Computed values

MgRhPdZn [F4̄3m]; r2SCAN; interband ε2 (0.5 eV): 14; interband ε2 (0.75 eV): 17; interband ε2 (1 eV): 21; interband ε2 (1.25 eV): 24; interband ε2 (1.5 eV): 23; interband ε2 (2 eV): 17
Ca₂NiCu₃Sb₄ [P4̄m2]; r2SCAN; states at the Fermi level: 0.39 per eV per atom
Sr2AgMoO6 [P21/c]; r2SCAN; electron density of states mass: 1.9 m_e; effective density of conduction states at 300 K: 6.5e+19 per cm³; distance to the next conduction band of its spin: 0.00 eV; hole mass: 2.1 m_e; hole density of states mass: 5.2 m_e; effective density of valence states at 300 K: 3e+20 per cm³
Eu(SH)I [P63mc], 151Eu Mössbauer spectrum; r2SCAN+rVV10; isomer shift against EuF3 (Eu): -13.1 mm/s; quadrupole coupling (Eu): 15.39 mm/s; field gradient Vzz (Eu): 12.2 ×10²¹ V/m²; field gradient's asymmetry (Eu): 0.00